DFT results

formula, space group, theory, remark, heat of formation [eV/atom], expt.
Ba2Cu2In, Immm, PET-OMat-S (machine-learned potential), doubtful: it relaxed to a cell whose proportions differ from the given one's by over 8%, -0.15, -
ordered GaP0.8Sb0.2, I-4m2, MACE-MPA-0 (machine-learned potential), -, -0.35, -
CHfN3Zr3, I4mm, GGA-PBEsol, -, -1.71, -
WNb2C3, Amm2, mBEEF, doubtful: it includes the strain energy of another functional's geometry, -0.11, -
Cu3NaS2, P-3m1, GGA-PBEsol, -, -0.39, -
LuAsO4, I41/a, mBEEF, -, -2.59, -
As3GePSiZn2, P1, HSE, -, -0.28, -
N2OTaY, Pmc21, MS-B86bl, doubtful: it includes the strain energy of another functional's geometry, -1.81, -
titanium dioxide, P3221, rSCAN, doubtful: it includes the strain energy of another functional's geometry, -3.23, "TiO2 (rutile, P42/mnm): formation enthalpy = -3.26 eV/atom (298.15 K)"
Ag2TiS3, Cmc21, r²SCAN, -, -0.80, -
CNTi2, Pmma, rev-vdW-DF2, -, -1.28, -
NbV2, Fd-3m, PET-OMat-S (machine-learned potential), -, -0.06, -
Br4K2RbTl, P2/m, HSE, -, -1.69, -
AgGa2Sc, Fm-3m, MS2, doubtful: it includes the strain energy of another functional's geometry, -0.36, -
Au2Zn, I4/mmm, HSE, -, -0.19, -
ordered In0.5Ga0.5S, Ima2, PBEsol+D3(BJ), doubtful: it includes the strain energy of another functional's geometry, -0.59, -